Relaxed structures from a DFT study of these cases:
- an O vacancy with added S near the interface of amorphous HfO2 on amorphous In2O3
- an O vacancy near the interface of amorphous HfO2 on amorphous In2O3

They can include metastable forms and reference structures, such as a clean host or a free molecule. Learned potentials proposed many of the starting structures, and made any amorphous part.

A periodic cell (Hf40In52O157S, charge +5, net moment 1 μB), relaxed in HSE06:
250
Lattice="11 0 0 0 11 0 0 0 26.2338" pbc="T T T"
O 10.84 9.504 0.033
Hf 7.674 8.159 0.213
Hf 5.536 5.507 0.317
O 9.479 7.21 0.341
O 5.792 9.503 0.282
O 10.917 4.535 0.473
In 1.791 5.585 0.467
In 9.751 0.218 0.64
O 1.03 0.806 0.575
O 3.825 6.434 0.581
O 7.684 0.895 0.75
O 2.652 3.632 0.983
O 2.67 9.597 1.197
In 0.706 2.802 1.278
In 4.301 8.313 1.337
In 5.705 0.367 1.405
O 3.756 1.27 1.611
O 6.425 7.196 1.605
O 8.593 9.396 1.685
O 9.863 1.954 1.919
In 10.604 8.385 1.896
In 7.904 2.87 2.024
O 5.573 4.611 2.089
O 1.412 7.168 2.072
In 2.089 0.169 2.466
O 6.103 2.025 2.671
In 4.208 3.067 2.678
O 1.049 5.048 2.877
O 8.198 4.711 3.144
O 0.196 10.164 3.067
O 1.311 2.037 3.233
In 7.431 9.278 3.347
O 5.579 10.222 3.257
In 6.383 6.025 3.404
O 4.258 7.544 3.362
In 10.119 5.395 3.548
O 10.024 7.474 3.727
In 2.463 6.464 3.799
In 10.276 1.538 3.959
O 8.251 2.061 4.127
O 3.513 4.517 4.129
O 7.151 7.619 4.437
O 2.632 10.607 4.512
In 6.321 1 4.602
In 1.63 3.63 4.593
O 4.337 2.033 4.659
O 10.489 3.562 4.779
In 4.208 9.105 4.808
In 0.766 9.596 5.01
O 7.849 10.486 4.966
O 2.244 8.075 5.225
In 8.109 3.779 5.287
O 6.316 5.084 5.358
O 1.381 5.593 5.56
In 8.907 7.57 5.579
O 10.689 0.517 5.7
O 9.199 5.547 5.705
In 4.762 3.721 5.827
In 3.202 0.891 6.128
O 5.064 10.699 6.139
O 6.675 2.485 6.249
O 1.838 2.561 6.39
O 10.321 8.914 6.436
O 4.608 7.932 6.621
In 8.986 10.604 6.652
In 10.823 4.842 6.796
In 2.66 6.744 6.916
In 5.992 6.357 7.098
O 7.548 7.89 7.147
O 4.157 5.213 7.218
In 0.353 1.597 7.534
O 4.215 2.321 7.492
O 1.874 10.889 7.608
O 9.861 3.162 7.666
In 5.718 9.398 7.781
In 6.051 1.445 7.938
O 1.496 4.936 8.12
O 7.412 10.81 8.074
O 10.132 0.102 8.415
O 1.545 7.654 8.376
In 2.951 3.592 8.53
O 9.825 6.017 8.535
In 0.431 9.362 8.49
O 7.185 5.237 8.611
O 4.712 10.896 9.019
In 8.156 7.294 9.074
O 5.986 7.8 9.129
In 9.069 4.132 9.334
O 1.533 2.09 9.361
In 0.686 6.125 9.543
In 2.695 0.289 9.592
O 9.645 8.741 9.588
O 6.48 2.248 9.809
In 8.69 10.881 9.986
O 4.047 4.22 10.114
In 6.058 4.312 10.113
O 1.444 9.844 10.392
O 10.72 4.48 10.598
O 9.395 1.807 10.758
In 5.494 0.712 10.888
O 6.851 10.194 10.939
In 0.429 2.58 11.106
In 5.452 7.745 11.076
O 7.966 4.383 11.18
O 3.466 7.177 11.236
O 7.892 7.556 11.344
O 3.561 1.04 11.399
O 0.705 6.945 11.401
In 9.976 8.117 11.6
O 5.786 5.743 11.663
In 2.083 8.539 11.882
O 1.957 4.026 11.956
In 3.719 5.211 11.993
O 9.261 10.116 11.952
In 8.4 2.777 12.364
O 6.531 1.447 12.68
In 0.271 5.21 12.703
In 7.668 5.915 12.691
O 0.901 1.409 12.834
In 7.489 9.321 12.828
In 3.002 2.296 13.031
O 5.704 8.388 13.04
O 10.224 3.426 13.139
O 4.587 3.604 13.176
O 9.627 6.639 13.202
O 0.3 8.894 13.188
In 10.53 10.828 13.351
O 3.138 9.084 13.572
S 7.091 0.633 13.859
O 8.628 1.114 13.894
O 7.322 3.459 14.172
O 4.064 6.01 14.196
O 1.717 3.718 14.474
O 0.918 6.24 14.464
O 3.609 1.012 14.615
O 6.866 5.962 14.566
Hf 4.477 8.042 14.747
O 8.887 9.154 14.731
Hf 0.255 2.566 14.758
Hf 5.457 4.329 14.824
Hf 10.583 7.712 14.884
In 2.209 10.396 14.864
O 0.41 0.455 15.147
Hf 2.492 5.445 15.544
O 6.171 8.373 15.729
O 1.092 8.734 15.722
Hf 7.997 2.428 15.806
O 9.722 3.585 15.775
O 3.699 3.888 16.027
O 3.816 9.772 16.134
O 9.349 6.521 16.201
Hf 4.766 0.708 16.272
O 5.956 2.604 16.27
O 3.302 7.202 16.297
Hf 7.224 6.866 16.404
O 9.106 0.911 16.467
Hf 8.347 10.015 16.571
O 0.921 2.343 16.703
O 5.757 5.431 16.691
O 6.4 10.772 17.091
O 10.2 9.746 17.286
Hf 9.428 4.813 17.372
O 1.711 5.057 17.361
Hf 2.285 8.557 17.408
Hf 0.061 0.704 17.566
O 8.027 3.34 17.609
O 3.599 1.234 17.661
Hf 2.547 3.152 17.716
O 7.945 8.395 17.699
O 1.632 10.453 17.869
Hf 6.208 4.103 18.066
O 7.685 5.719 18.241
O 0.7 7.491 18.164
O 4.407 3.444 18.6
O 10.627 4.498 18.839
O 8.343 10.517 18.835
Hf 10.085 8.593 18.989
Hf 6.505 9.797 19.016
O 10.028 1.602 19.076
O 1.462 1.656 19.056
O 3.224 9.069 19.209
Hf 1.231 5.845 19.417
O 5.874 7.951 19.405
Hf 2.898 0.169 19.45
O 3.16 6.3 19.582
O 2.124 3.909 19.656
O 4.997 10.92 19.748
O 9.033 7.245 19.97
O 6.113 4.56 20.091
Hf 0.212 2.947 20.188
Hf 7.141 6.484 20.258
O 10.504 9.976 20.314
Hf 8.868 0.643 20.464
Hf 4.024 7.7 20.545
O 7.181 1.857 20.644
Hf 4.088 3.69 20.567
O 0.446 7.502 20.62
O 3.639 1.722 20.841
O 7.096 10.251 21.041
O 0.292 4.943 21.205
O 1.942 10.73 21.245
O 8.418 5.167 21.312
O 9.57 2.498 21.387
Hf 5.607 0.81 21.534
O 5.468 6.705 21.528
Hf 0.846 9.116 21.82
Hf 7.441 3.535 21.883
Hf 9.883 6.549 21.89
O 1.08 2.484 22.019
O 3.184 4.741 22.01
O 7.79 7.595 22.059
O 2.757 8.073 22.065
O 5.361 2.89 22.156
O 9.255 0.137 22.398
O 9.999 8.532 22.684
O 4.248 10.924 22.718
Hf 2.468 1.078 22.836
Hf 8.001 9.572 22.895
Hf 1.309 4.448 23.029
O 6.432 4.812 23.219
O 0.676 6.485 23.189
Hf 10.219 1.769 23.309
Hf 6.432 6.832 23.409
O 6.751 0.345 23.527
O 8.211 2.824 23.563
Hf 4.426 4.396 23.64
O 6.126 8.854 23.662
O 0.795 0.562 23.792
O 2.996 2.82 23.833
O 1.145 9.015 23.888
O 10.779 3.628 24.045
O 9.265 6.255 23.957
O 4.526 6.431 24.017
Hf 2.592 7.31 24.042
O 2.469 5.217 24.539
Hf 4.997 10.323 24.538
Hf 10.441 7.87 24.73
O 8.546 9.009 24.808
O 3.113 0.425 24.879
O 9.341 1.127 25.046
O 3.498 8.911 24.982
Hf 7.41 1.766 25.105
In 9.383 4.667 25.305
O 6.873 6.569 25.423
O 4.959 3.884 25.53
O 5.458 1.133 25.598
O 1.234 7.319 25.648
Hf 1.758 10.092 25.592
In 3.555 2.235 25.876
O 7.825 3.593 26.216

A periodic cell (Hf40In52O157S, charge +6), relaxed in HSE06:
250
Lattice="11 0 0 0 11 0 0 0 26.2338" pbc="T T T"
O 10.838 9.462 0.065
Hf 5.496 5.454 0.309
O 9.476 7.18 0.348
Hf 7.669 8.144 0.261
O 5.787 9.45 0.274
O 10.944 4.506 0.41
In 9.786 0.211 0.61
O 1.041 0.759 0.583
In 1.744 5.632 0.604
O 3.817 6.399 0.622
O 7.682 0.83 0.706
O 2.663 3.601 0.999
O 2.786 9.583 1.25
In 5.688 0.299 1.39
In 0.714 2.845 1.42
In 4.353 8.235 1.453
O 3.743 1.218 1.603
O 6.416 7.179 1.657
O 8.602 9.331 1.731
O 9.869 1.913 1.916
In 10.656 8.294 1.942
In 7.901 2.794 2.007
O 5.599 4.555 2.072
O 1.376 7.112 2.146
In 2.102 0.109 2.513
O 6.09 1.961 2.642
In 4.206 3.022 2.648
O 0.924 4.612 2.921
O 0.185 10.116 3.112
O 8.221 4.613 3.163
O 1.286 1.87 3.318
O 5.583 10.146 3.26
In 6.411 5.934 3.406
In 7.425 9.175 3.378
O 4.246 7.44 3.45
In 10.137 5.324 3.586
In 2.373 6.378 3.771
O 9.99 7.404 3.781
In 10.259 1.391 3.965
O 8.234 1.92 4.082
O 3.493 4.418 4.123
O 7.112 7.524 4.492
In 6.323 0.908 4.591
In 1.604 3.504 4.617
O 2.633 10.518 4.574
O 4.368 1.925 4.67
In 4.188 9.001 4.869
O 10.419 3.383 4.965
In 0.755 9.506 5.028
O 7.825 10.377 5.021
In 8.158 3.648 5.263
O 6.338 4.96 5.346
O 2.221 7.995 5.291
O 1.358 5.516 5.537
In 8.894 7.495 5.611
O 9.186 5.471 5.733
O 10.681 0.426 5.757
In 4.771 3.627 5.795
In 3.235 0.809 6.164
O 5.042 10.583 6.188
O 6.741 2.374 6.278
O 1.888 2.484 6.43
O 10.305 8.849 6.494
O 4.592 7.841 6.728
In 8.955 10.555 6.696
In 10.832 4.758 6.788
In 2.637 6.683 6.945
In 6.011 6.277 7.001
O 4.161 5.13 7.18
O 7.501 7.84 7.152
In 0.36 1.54 7.533
O 4.273 2.253 7.518
O 1.87 10.807 7.723
O 9.923 3.132 7.811
In 5.679 9.351 7.844
In 6.105 1.422 8.013
O 1.524 4.952 8.123
O 7.415 10.755 8.174
In 0.383 9.31 8.438
O 10.129 0.061 8.459
In 3.025 3.604 8.485
O 9.847 6.079 8.505
O 1.609 7.687 8.482
O 7.154 5.275 8.642
In 8.151 7.322 9.069
O 4.712 10.846 9.127
O 1.607 2.109 9.296
In 9.03 4.266 9.278
O 6.136 7.971 9.331
In 0.704 6.121 9.563
O 9.667 8.691 9.635
In 2.677 0.27 9.659
O 6.519 2.225 9.92
O 4.082 4.275 10.105
In 8.717 10.806 10.063
In 6.081 4.313 10.182
O 10.64 4.564 10.618
O 1.341 10.034 10.787
In 0.488 2.746 10.916
In 5.484 0.694 10.961
O 9.609 1.583 10.956
O 7.993 4.322 11.153
O 3.601 7.282 11.254
In 5.609 7.788 11.261
O 6.985 10.427 11.271
O 3.589 1.136 11.373
O 0.795 6.908 11.438
O 7.934 7.535 11.536
In 10.038 8.012 11.635
O 5.874 5.752 11.769
O 2.003 4.209 11.85
In 3.777 5.326 11.972
In 2.145 8.468 12.007
O 9.368 10.014 12
In 8.51 2.728 12.304
O 1.074 1.694 12.593
In 0.107 10.885 12.569
In 0.371 5.195 12.849
In 7.777 5.763 12.833
In 3.028 2.489 12.88
In 7.71 9.182 13.013
O 10.21 3.426 13.194
O 4.631 3.717 13.183
O 5.773 8.531 13.201
O 0.341 8.851 13.222
O 9.703 6.558 13.272
O 5.662 1.023 13.553
O 3.14 9.108 13.683
O 8.11 1.211 13.795
S 6.878 0.34 14.015
O 7.419 3.74 14.028
O 4.128 6.141 14.268
O 1.652 3.936 14.403
O 1.008 6.391 14.522
O 0.351 0.428 14.662
O 3.056 1.355 14.652
Hf 0.353 2.523 14.668
O 6.898 6.24 14.668
Hf 5.503 4.56 14.806
Hf 10.597 7.78 14.898
Hf 4.601 8.27 14.878
O 8.795 9.002 14.914
In 2.126 10.402 14.943
Hf 2.546 5.539 15.542
O 6.776 0.409 15.562
Hf 8.089 2.56 15.716
O 9.802 3.659 15.766
O 1.03 8.807 15.842
Hf 4.547 1.174 15.893
O 4.104 10.168 15.854
O 3.714 3.898 15.966
O 6.023 2.85 16.129
O 6.201 8.61 16.14
O 9.31 1.04 16.292
O 9.395 6.603 16.308
O 3.324 7.404 16.323
Hf 7.287 7.013 16.532
O 1.012 2.308 16.591
Hf 8.437 10.172 16.637
O 5.757 5.573 16.721
Hf 9.467 4.853 17.364
O 1.788 5.134 17.369
Hf 2.187 8.508 17.512
O 10.196 9.91 17.465
Hf 0.116 0.786 17.575
O 3.685 1.362 17.587
O 8.04 3.392 17.552
Hf 2.555 3.227 17.703
O 1.751 10.51 17.721
O 8.096 8.566 17.946
Hf 6.219 4.183 18.027
O 0.653 7.446 18.206
O 7.7 5.758 18.263
O 7.682 0.082 18.362
O 4.398 3.574 18.575
O 10.676 4.495 18.813
O 10.014 1.621 19.019
O 1.47 1.696 18.996
Hf 10.067 8.504 19.051
Hf 6.468 9.703 19.135
O 3.264 9.084 19.168
Hf 2.958 0.197 19.345
O 5.848 7.836 19.383
Hf 1.216 5.855 19.505
O 3.12 6.35 19.622
O 2.122 3.93 19.664
O 4.998 10.888 19.755
O 9.042 7.148 20.022
O 6.123 4.55 20.105
Hf 0.206 2.959 20.172
O 10.207 10.032 20.247
Hf 8.773 0.691 20.348
Hf 7.123 6.444 20.325
Hf 4.081 3.715 20.565
Hf 3.991 7.73 20.6
O 7.098 1.857 20.656
O 0.421 7.618 20.67
O 3.637 1.727 20.796
O 7.187 10.143 20.911
O 1.943 10.71 21.051
O 0.27 4.965 21.207
O 9.531 2.468 21.307
O 8.411 5.14 21.378
Hf 5.559 0.834 21.563
O 5.432 6.726 21.567
Hf 7.385 3.533 21.899
Hf 9.869 6.561 21.943
Hf 0.816 9.262 21.948
O 1.079 2.521 21.964
O 3.161 4.737 22.008
O 7.778 7.571 22.087
O 2.708 8.117 22.1
O 5.3 2.87 22.18
O 9.069 0.186 22.302
Hf 2.426 1.055 22.733
O 9.97 8.568 22.736
O 4.176 10.882 22.673
Hf 7.994 9.551 22.911
Hf 1.28 4.417 23.059
O 0.646 0.314 23.238
Hf 10.143 1.712 23.214
O 6.384 4.796 23.218
O 0.638 6.45 23.233
O 6.664 0.324 23.435
O 8.163 2.758 23.53
Hf 6.415 6.812 23.463
O 6.091 8.847 23.615
Hf 4.37 4.365 23.669
O 2.914 2.774 23.819
O 10.726 3.553 23.99
O 9.229 6.242 23.981
O 1.141 8.97 23.955
O 4.514 6.396 24.065
Hf 2.562 7.266 24.064
O 2.451 5.182 24.54
Hf 4.93 10.269 24.509
O 2.94 0.367 24.801
Hf 10.423 7.848 24.78
O 8.499 8.989 24.825
O 9.323 1.03 24.963
O 3.509 8.857 24.995
Hf 7.381 1.708 25.092
In 9.39 4.621 25.3
O 4.926 3.818 25.533
O 6.847 6.546 25.463
O 5.398 1.059 25.557
O 1.251 7.329 25.683
Hf 1.803 9.95 25.737
In 3.458 2.156 25.869
O 7.837 3.506 26.182

A periodic cell (Hf40In52O157S, charge +6), relaxed in HSE06:
250
Lattice="11 0 0 0 11 0 0 0 26.2338" pbc="T T T"
O 10.835 9.52 0.043
O 7.753 3.771 0.093
Hf 5.669 5.431 0.33
O 9.492 7.135 0.269
Hf 7.68 8.184 0.252
O 5.809 9.511 0.295
O 10.997 4.611 0.479
In 1.84 5.699 0.516
O 3.947 6.415 0.506
O 1.044 0.837 0.655
In 9.83 0.26 0.75
O 7.71 0.912 0.895
O 2.687 3.691 1.034
O 2.774 9.677 1.178
In 4.284 8.265 1.336
In 5.671 0.365 1.465
In 0.743 2.925 1.46
O 6.518 7.17 1.637
O 3.742 1.299 1.661
O 8.67 9.348 1.702
In 10.742 8.296 1.877
O 9.902 2.027 1.995
In 7.908 2.874 2.095
O 5.587 4.606 2.137
O 1.499 7.165 2.069
In 2.109 0.159 2.506
O 6.087 2.033 2.726
In 4.205 3.079 2.706
O 0.967 4.69 2.995
O 0.206 10.13 3.061
O 8.213 4.691 3.227
In 7.473 9.246 3.336
O 5.607 10.188 3.286
O 1.317 1.924 3.364
O 4.295 7.454 3.369
In 6.298 6.051 3.456
In 10.145 5.355 3.601
In 2.38 6.381 3.741
O 10.081 7.445 3.768
In 10.281 1.486 4.022
O 8.254 1.989 4.141
O 3.515 4.482 4.171
O 7.144 7.618 4.461
In 6.332 0.95 4.603
O 2.643 10.526 4.566
O 4.333 1.968 4.695
In 1.639 3.544 4.667
In 4.216 9.022 4.798
O 10.453 3.438 5
In 0.749 9.49 4.967
O 7.862 10.433 4.99
O 2.238 8.002 5.214
In 8.127 3.739 5.275
O 6.327 5.052 5.406
O 1.378 5.543 5.59
In 8.895 7.518 5.578
O 10.709 0.434 5.758
In 4.804 3.657 5.813
O 9.208 5.51 5.759
In 3.23 0.811 6.152
O 5.082 10.622 6.167
O 6.72 2.428 6.264
O 1.885 2.506 6.49
O 10.317 8.858 6.471
O 4.588 7.838 6.633
In 8.97 10.56 6.675
In 10.835 4.746 6.795
In 2.641 6.718 6.905
O 4.116 5.132 7.2
In 5.964 6.263 7.164
O 7.533 7.81 7.154
O 4.277 2.221 7.501
In 0.353 1.52 7.562
O 1.844 10.798 7.725
O 9.922 3.096 7.808
In 5.69 9.284 7.776
In 6.091 1.335 7.907
O 7.397 10.672 8.135
O 1.467 4.901 8.176
In 2.983 3.559 8.386
O 1.583 7.675 8.44
In 0.37 9.314 8.405
O 10.082 0.062 8.47
O 9.835 6.032 8.533
O 7.137 5.121 8.691
O 4.66 10.739 9.014
In 8.161 7.256 9.056
O 5.994 7.686 9.139
O 1.641 2.057 9.33
In 9.023 4.205 9.261
In 0.677 6.128 9.548
O 9.676 8.713 9.632
In 2.67 0.199 9.665
O 6.554 2.057 9.817
O 4.066 4.19 10.016
In 8.657 10.634 10.057
In 6.064 4.092 10.216
O 10.619 4.469 10.66
In 5.538 0.474 10.805
O 1.285 9.99 10.784
In 0.677 2.74 11
O 9.783 1.306 11.149
O 8.009 4.114 11.147
O 3.593 7.244 11.113
In 5.653 7.702 11.133
O 6.869 9.975 11.056
O 7.994 7.285 11.226
O 3.66 0.853 11.424
O 0.752 6.934 11.405
In 9.986 8.053 11.638
In 3.658 5.266 11.762
O 5.859 5.582 11.854
O 1.927 4.219 11.985
In 2.183 8.444 11.966
O 9.153 9.885 12.203
In 8.632 2.585 12.322
In 10.972 10.906 12.48
O 6.422 1.462 12.612
O 1.224 1.615 12.65
In 7.918 5.712 12.597
In 0.281 5.216 12.738
O 4.606 3.557 12.869
In 3.228 2.101 13.078
O 5.685 8.325 13.07
O 9.718 6.59 13.233
O 0.395 8.863 13.231
O 10.291 3.377 13.319
In 7.501 9.141 13.303
O 3.175 8.918 13.733
S 6.859 0.662 13.776
O 8.341 1.042 13.937
O 7.462 3.626 13.943
O 4.05 6.094 14.005
Hf 5.598 4.698 14.139
O 7.042 6.217 14.434
O 0.997 6.112 14.537
O 0.281 0.404 14.586
O 2.125 3.405 14.644
O 3.521 0.754 14.678
Hf 0.446 2.424 14.742
In 2.006 10.249 14.789
Hf 10.671 7.684 14.899
Hf 4.571 7.979 14.912
O 8.828 8.81 15.031
O 6.279 1.255 15.059
Hf 2.623 5.307 15.449
O 6.384 8.927 15.458
Hf 8.181 2.606 15.611
O 4.688 4.191 15.808
O 1.029 8.753 15.837
O 9.84 3.592 15.908
Hf 7.443 7.271 16.23
Hf 4.624 0.342 16.342
O 9.492 6.518 16.252
O 3.116 7.105 16.258
O 3.77 9.564 16.294
O 9.066 1.046 16.522
O 5.595 6.572 16.557
O 0.857 1.999 16.703
Hf 8.236 10.187 16.651
O 7.379 3.672 17.016
O 1.83 4.747 17.158
O 10.108 9.794 17.32
O 6.323 10.859 17.343
Hf 9.259 4.9 17.379
Hf 2.254 8.496 17.474
Hf 5.725 4.806 17.584
O 3.527 1.208 17.663
Hf 10.867 0.666 17.841
O 7.824 8.567 17.782
Hf 2.331 2.949 17.893
O 7.589 5.917 18.022
O 1.538 10.405 17.953
O 0.66 7.418 18.182
O 4.173 3.706 18.324
O 10.54 4.62 18.806
O 8.373 10.661 18.908
Hf 10.121 8.633 19.022
O 1.284 1.618 19.19
O 9.844 1.838 19.158
Hf 6.525 9.88 19.17
O 3.104 9.005 19.295
Hf 2.792 0.129 19.488
Hf 1.107 5.888 19.524
O 5.79 8.078 19.528
O 5.838 4.931 19.641
O 3.12 6.213 19.623
O 1.941 3.939 19.676
O 4.859 10.888 19.735
O 9.001 7.291 19.913
Hf 7.074 6.553 20.16
O 10.631 10.087 20.234
Hf 0.071 3.057 20.315
Hf 4.009 4.061 20.378
O 3.634 1.951 20.515
Hf 8.727 0.819 20.578
O 0.404 7.555 20.642
Hf 3.991 7.662 20.604
O 7.11 2.053 20.683
O 7.024 10.506 21.112
O 0.157 5.02 21.241
Hf 5.367 1.135 21.265
O 8.261 5.237 21.261
O 2.026 10.81 21.367
O 9.465 2.641 21.517
O 5.444 6.602 21.51
Hf 0.841 9.185 21.841
O 5.26 3.228 21.927
Hf 9.759 6.648 21.924
Hf 7.404 3.629 22.037
O 3.036 4.83 21.98
O 7.736 7.696 22.003
O 0.998 2.548 22.085
O 2.718 8.13 22.062
O 9.256 0.222 22.427
O 9.974 8.622 22.654
O 4.415 0.364 22.794
Hf 2.4 1.189 22.957
Hf 7.957 9.676 22.976
Hf 1.23 4.549 23.105
O 0.597 6.579 23.22
Hf 10.16 1.861 23.446
O 6.423 4.862 23.351
Hf 6.424 6.905 23.397
O 6.026 8.92 23.548
O 8.09 2.762 23.64
Hf 4.356 4.512 23.592
O 0.759 0.676 23.914
O 2.936 2.936 23.856
O 9.172 6.317 23.907
O 4.479 6.536 23.892
O 1.129 9.123 23.877
O 6.964 0.201 24.002
O 10.655 3.763 24.071
Hf 2.59 7.408 24.061
O 2.442 5.319 24.543
Hf 5.037 10.409 24.576
Hf 10.444 7.931 24.713
O 8.538 8.978 24.803
O 3.106 0.492 24.896
O 3.508 8.999 24.949
O 9.391 1.267 25.211
Hf 7.406 1.779 25.271
O 6.827 6.662 25.407
O 4.918 3.939 25.47
In 9.373 4.883 25.479
O 1.256 7.433 25.645
Hf 1.763 10.144 25.65
O 5.428 1.218 25.709
In 3.544 2.306 25.918
